Simulation summary

According to GGA-PBEsol, Ti<sub>3</sub>AlN<sub>2</sub> (space group P6<sub>3</sub>/mmc) (on the lattice of Ti3GaN2) has a resistivity ρ at 300 K of 43 μΩ·cm.
According to r²SCAN, Cd3Mg2S3Se2 (space group R3m) has a formation energy per atom of -1.1 eV atom⁻¹.
At the PET-OMat-S (machine-learned potential) level, Ga<sub>7</sub>P<sub>5</sub>Sb<sub>2</sub> (space group R3m) shows a formation energy per atom of -0.3 eV atom⁻¹.
At the MS1 level, Al<sub>5</sub>As<sub>4</sub>Sb (space group I-4m2) shows a volume of 24 Å³ per atom.